Simulation summary

We ran r2SCAN on Au2PbSb (P4/mmm) and found that its density of states within about 0.2 eV of the Fermi level is 0.430 states/eV per atom and its mean Fermi velocity is 11.39 10⁵ m/s.
When Fe5Co2Ni (F222) is calculated with PBEsol, the density of states within about 0.2 eV of the Fermi level is 1.094 states/eV per atom, the spin polarisation near the Fermi level is -38.64 % and the largest spin moment on one atom is 2.488 μB.
When FeCo3Ni (P21/m) (in the FeCo3Pt lattice) is calculated with r2SCAN, the density of states within about 0.2 eV of the Fermi level is 0.816 states/eV per atom, the spin polarisation near the Fermi level is -71.19 % and the largest spin moment on one atom is 3.109 μB.
When Re3Se2Te4 (P3m1) is calculated with rev-vdW-DF2, the density of states within about 0.2 eV of the Fermi level is 1.014 states/eV per atom.
We ran PBEsol on AgSiBi2Te4 (P2/m) (at 2 GPa) and found that its density of states within about 0.2 eV of the Fermi level is 0.440 states/eV per atom.
We ran MS1 on zincblende molybdenum mononitride and found that its density of states within about 0.2 eV of the Fermi level is 1.079 states/eV per atom, its mean Fermi velocity is 3.658 10⁵ m/s and its energy relative to the P63/mmc structure is 409.8 meV/atom.
We ran optB88-vdW on Ni3Pt4Cu (P4/mmm) and found that its density of states within about 0.2 eV of the Fermi level is 1.429 states/eV per atom, its spin polarisation near the Fermi level is -38.76 % and its largest spin moment on one atom is 0.639 μB.
When Ce2AsCl2I (P4mm) (+3% uniaxial strain along [001]) is calculated with LAK, the density of states within about 0.2 eV of the Fermi level is 1.696 states/eV per atom, the spin polarisation near the Fermi level is 98.83 % and the largest spin moment on one atom is 1.145 μB.